Simulation summary

We ran r2SCAN on HSE06 geometries on Mg on Hf's site next to W on Hf's site in HfZrO4 (space group Pc) (polar orthorhombic phase, Hf and Zr in alternate (001) planes, charge -2, spin 1, about C1 symmetry, nucleus: Mg with 6 O at 2.07 to 2.30 Å, part of the defect, 3.57 Å from the atom with the most spin) (remark: the isotropic part lacks core polarization) and found that its isotropic ²⁵Mg hyperfine coupling a is -0.80 MHz and its axial ²⁵Mg hyperfine coupling b (A∥ = a + 2b) is -0.13 MHz.
We ran PBEsol ΔSCF on r2SCAN+rVV10 geometries on a surface O atom (bonded to 2 Ta, and to Al of the adsorbate; 2.5 Å below the adsorbate-free surface's top heavy atom) beside the adsorbed product of the step O-H* + O-AlMe2* → (O)2AlMe* + CH4 (earlier: AlMe3 monomer binds at O-H and loses Me as CH4) on a-Ta2O5 (4.7 OH/nm²) (areal coverage of 0.79 per square nanometer) (remark: its lab check passed, but had no case like this; one small patch, and a learned potential made the glass; the surface is metastable, as it has a lower form; the product may have lower forms) and found that its core-level O 1s binding energy (from the vacuum level of the adsorbate-free surface, calibrated to one measured line) is 536.05 eV and its core-level O 1s binding-energy shift (relative to the substrate's own line) is 0.71 eV.
When a surface Si atom (bonded to 3 Si, and to Cl of the adsorbate; 1.6 Å below the adsorbate-free surface's top heavy atom) beside reacted AlMe2Cl (turned into C2H6AlClF (with F from the slab, on Si)) on Si(111), with one F on each top Si atom (coverage 0.87 per nm²) is calculated with r2SCAN ΔSCF on r2SCAN+rVV10 geometries (remark: its lab check passed, but had no case like this; an idealized termination; other products may be lower), the core-level Si 2p3/2 binding energy (from the vacuum level of the adsorbate-free surface, calibrated to one measured line) is 106.91 eV, the core-level Si 2p3/2 binding-energy shift (relative to the substrate's own line) is 0.92 eV, the initial-state part of the Si 2p3/2 shift (relative to the substrate's own line) is 0.70 eV and the final-state (screening) part of the Si 2p3/2 shift (relative to the substrate's own line) is 0.22 eV.
When a Ga atom (neighbours O at 1.86, 1.87, 1.88 and 1.89 Å; nearest metal Ga at 2.98 Å; 3.97 Å from the defect) at an O vacancy with one H 3.0 Å away (charge 0; as H on metal; the missing O was bonded to 2 In, 1 Ga and 1 Zn; the metals nearest to the vacant site are In at 2.0 Å, In at 2.1 Å, In at 2.5 Å, Zn at 2.6 Å and Ga at 3.2 Å) in a-InGaZnO (In:Ga:Zn = 3:1:1) is calculated with HSE06 on r2SCAN geometries (remark: not checked against measurements; a learned potential made the glass; this method's Ga and In couplings were 30 to 70% too small in two measured radicals; the isotropic part lacks core polarization; this form is never the stable one in HSE06), the isotropic ⁶⁹Ga hyperfine coupling is 45.2 MHz, the principal ⁶⁹Ga hyperfine value (smallest in size) is 41.8 MHz, the principal ⁶⁹Ga hyperfine value (middle in size) is 42.0 MHz and the principal ⁶⁹Ga hyperfine value (largest in size) is 51.7 MHz.